## Sc2Sn3N4 (space group P-3m1)
DFT-r2SCAN results
volume per atom: 15 A^3/atom

## HfSn$_2$SiO$_8$ (space group Pmmn, orthorhombic)
DFT-HSE06 results
volume per atom: 11 A^3/atom

## Ti$_8$Ge (space group I4/mmm, tetragonal), +2% uniaxial strain along [110]
DFT-PBEsol results
volume per atom: 16 A^3/atom

## Zn$_6$STe$_5$ (space group P3m1, trigonal), -3% biaxial strain in the (10-10) plane
DFT-HSE06 results
volume per atom: 26 A^3/atom

## YAgCuIn (space group F-43m, cubic)
PET-OMat-S (machine-learned potential) results
volume per atom: 20 A^3/atom

## BaGa$_4$O$_7$ (space group Pmn2$_1$, orthorhombic), -0.5% biaxial strain in the (001) plane
SevenNet-l3i5 (machine-learned potential) results
volume per atom: 15 A^3/atom

## Mg2Zn3S2Se3 (space group Imm2), +2% biaxial strain in the (010) plane
DFT-HSE06 results
volume per atom: 24 A^3/atom

## CdIn8 (space group I4/mmm), at 2 GPa
DFT-PBEsol results
volume per atom: 24 A^3/atom

## Hf4BC3 (space group Pm-3m), +1.6% uniaxial strain along [111]
BLYP results
volume per atom: 13 A^3/atom

## WIn$_2$OF$_5$ (space group I4mm, tetragonal)
DFT-r2SCAN results
volume per atom: 18 A^3/atom

## Pb$_4$Zn$_2$Se$_3$Te$_3$ (space group C2/m, monoclinic)
DFT-r2SCAN results
volume per atom: 30 A^3/atom

## Ag$_5$Cu$_3$ (space group Amm2, orthorhombic)
PET-OMAD-S (machine-learned potential) results
volume per atom: 15 A^3/atom